DFT results

| Formula | Space group | Theory | Result |
|---|---|---|---|
| metaarsenous acid (HAsO2) | Pca21 | r2SCAN+D4 | formation enthalpy -1.16 eV/atom |
| Y2PtSe2 | R-3m | r2SCAN+rVV10 | crystallographic density Dx 6.38 g/cc; formation energy ΔEcp relative to the most competing phases 388 meV atom⁻¹; atomization energy per atom 5.54 eV/atom |
| NaCuSe | P63/mmc | HSE | theoretical smallest direct band-gap energy Eg,dir 1.11 eV; crystallographic density Dx 4.52 g/cc |
| CsPa2S6 | P4/mmm | r2SCAN+rVV10 | energy width ΔE of the transparent range above the lowest plasmon resonance 0.91 eV; bandwidth of hyperbolic dispersion 0.00 eV; chroma C* 7; CIELAB L* 58; a* value 2; CIE b* 6 |